{"formula": "Br6Cs2Si", "sg": "Fm-3m, no. 225", "xc": "r²SCAN+rVV10", "average Bader charge of Cs [e]": 0.85, "average Bader charge of Si [e]": 2.33, "average Bader charge of Br [e]": -0.67}
{"formula": "Ir5Sc2Si2Zn", "sg": "P4/mbm, no. 127", "xc": "r²SCAN", "optical dielectric constant (real part, 633 nm)": 4.9, "imaginary relative permittivity (2nk) at 633 nm": 18}